orthorhombic NiPtSi2 [Pmn2_1], (0 1 0) surface plane, 10.8 Å slab / PW91 / density of states within about 0.2 eV of the Fermi level 0.339 states/eV per atom
monoclinic WNbS4 [Cm] / r²SCAN+rVV10+SOC / density of states within about 0.2 eV of the Fermi level 0.413 states/eV per atom
silver / GGA-PBEsol (remark: doubtful) / density of states within about 0.2 eV of the Fermi level 0.275 states/eV per atom
bcc potassium / r2SCAN meta-GGA / density of states within about 0.2 eV of the Fermi level 0.702 states/eV per atom / mean Fermi velocity 8.991 10⁵ m/s
rutile-type iridium oxide / RPBE / density of states within about 0.2 eV of the Fermi level 0.508 states/eV per atom
Zr2SiGe [Pmn21], (010) surface, 21.0 Å film / r2SCAN meta-GGA / density of states within about 0.2 eV of the Fermi level 0.382 states/eV per atom
rhombohedral TiGePTe2 [R3m] / r²SCAN+D3(BJ)-ATM / density of states within about 0.2 eV of the Fermi level 0.382 states/eV per atom
Co, (0001) film, about 12 Å thick / GGA-PBEsol / density of states within about 0.2 eV of the Fermi level 0.842 states/eV per atom / spin polarisation near the Fermi level -62.50 % / largest spin moment on one atom 1.741 μB
tetragonal AlRu2Nb [P4/mmm] / GGA-PBEsol / density of states within about 0.2 eV of the Fermi level 0.310 states/eV per atom
NiAs-type chromium monotelluride / DFT-LDA / density of states within about 0.2 eV of the Fermi level 0.637 states/eV per atom / mean Fermi velocity 3.771 10⁵ m/s / spin polarisation near the Fermi level 37.71 % / largest spin moment on one atom 3.837 μB [expt.: ordered moment 2.45 μB (NiAs type, for Cr)]
VWCo2Si2 [Pmc21], (010) surface, 20.4 Å film / GGA-PBEsol / density of states within about 0.2 eV of the Fermi level 0.870 states/eV per atom
monoclinic Al7Co [P2/m], (1 1 0) surface plane, 4.8 Å slab / DFT-LDA (remark: doubtful) / density of states within about 0.2 eV of the Fermi level 0.349 states/eV per atom